Simulation summary

Q: What does r²SCAN+rVV10//rev-vdW-DF2 give for the reaction CH3OH* → CH3* + OH* on Mo(110) (remark: the same calculation in rev-vdW-DF2 missed its lab check; a lower path, on which other bonds change too, may exist)?
A: The reaction barrier measured from the adsorbed reactant is 1.15 eV and the saddle-point energy with respect to the gaseous reactant is 0.19 eV.

Task: estimate the r²SCAN+rVV10//rev-vdW-DF2 result for the surface reaction Ti(NH)Cl2_ads → Ti(NH)Cl_ads + Cl_ads on TiN(100), N/Ti termination (remark: the same calculation in rev-vdW-DF2 missed its lab check).
Answer: reaction barrier measured from the adsorbed reactant 1.11 eV

Q: What does r²SCAN+rVV10//rev-vdW-DF2 give for the reaction SiF2I* → SiFI* + F* on Si/Ti-terminated C54-TiSi2(131) (axes a < b < c) (remark: the same calculation in rev-vdW-DF2 missed its lab check)?
A: The reaction barrier measured from the adsorbed reactant is 0.54 eV.

Task: estimate the RPBE//rev-vdW-DF2 result for the reaction RuCp2* → Ru(Cp)* + (Cp)* on Ru(0001) precovered with 1.3 (Cp) per nm² (lateral cell area: 1.59 nm²) (remark: DFT didn't follow the whole path; the reactant is unbound in this method, so this means little).
Answer: reaction barrier measured from the adsorbed reactant 2.15 eV

Task: estimate the rev-vdW-DF2 result for the surface reaction CH3O_ads → CH3_ads + O_ads on NiAl(110), Al/Ni termination (remark: this method missed its lab check).
Answer: reaction barrier measured from the adsorbed reactant 1.46 eV

Q: What does rev-vdW-DF2 give for the reaction IrO(Cp)* → Ir(Cp)* + O* on Ir(211) (remark: this method missed its lab check)?
A: The reaction barrier measured from the adsorbed reactant is 0.35 eV.

Q: What does RPBE//rev-vdW-DF2 give for the reaction Si(CH3)3(N(C(CH3)(NCH3))(CH3))* → Si(CH3)2(N(C(CH3)(NCH3))(CH3))* + CH3* on Cu(111) (remark: the reactant is unbound in this method, so this means little)?
A: The reaction barrier measured from the adsorbed reactant is 2.29 eV.

Task: estimate the RPBE//rev-vdW-DF2 result for RhF4* → RhF3* + F* on Rh(111).
Answer: reaction barrier measured from the adsorbed reactant 0.45 eV

Task: estimate the RPBE//rev-vdW-DF2 result for the reaction cyclo[CH(SiH2)CHCHCHCH]* → cyclo[CH(SiH)CHCHCHCH]* + H* on Si-terminated hexagonal MoSi2(10-11).
Answer: reaction barrier measured from the adsorbed reactant 0.03 eV

Q: What does rev-vdW-DF2 give for the reaction MoO(OH)* → MoO2* + H* on Mo/N-terminated β-Mo2N(001) (remark: this method missed its lab check)?
A: The reaction barrier measured from the adsorbed reactant is 0.97 eV.

Q: What does r²SCAN+rVV10//rev-vdW-DF2 give for the reaction Ti(CH3CH(CH3)O)3(CH3C(CH3)O)* → Ti(CH3CH(CH3)O)3* + CH3C(CH3)O* on Al-terminated Al3Ti(110) (remark: the same calculation in rev-vdW-DF2 missed its lab check)?
A: The reaction barrier measured from the adsorbed reactant is 1.14 eV.

Task: estimate the rev-vdW-DF2 result for the reaction dmap* → CH3N(CH3)CH2C(CH3)O* + H* on Ni-terminated δ-Ni2Si(100) (axes b < a < c) (dmap: 1-dimethylamino-2-propoxide) (remark: this method missed its lab check).
Answer: reaction barrier measured from the adsorbed reactant 1.10 eV

Task: estimate the RPBE//rev-vdW-DF2 result for the reaction CNH* → NH* + C* on Si-terminated TiSi(210) (axes b < c < a).
Answer: reaction barrier measured from the adsorbed reactant 1.27 eV

Q: What does r²SCAN+rVV10//rev-vdW-DF2 give for the surface reaction CH2CCCHCHC_ads → CHCCCHCHC_ads + H_ads on NiSi(111), Ni/Si termination (remark: the same calculation in rev-vdW-DF2 missed its lab check)?
A: The reaction barrier measured from the adsorbed reactant is 1.50 eV.

Q: What does r²SCAN+rVV10//rev-vdW-DF2 give for the reaction Pt(MeCp)(CH3)2* → Pt(MeCp)(CH3)* + CH3* on Si-terminated PtSi(011) (axes b < a < c) (remark: the same calculation in rev-vdW-DF2 missed its lab check; the barrier may be far too high, as the path may not begin at the reactant's lowest pose)?
A: The reaction barrier measured from the adsorbed reactant is 0.79 eV.

Task: estimate the rev-vdW-DF2 result for the reaction CH3NCH* → CH3NC* + H* on Al/Ir-terminated IrAl(110) (remark: this method missed its lab check).
Answer: reaction barrier measured from the adsorbed reactant 1.11 eV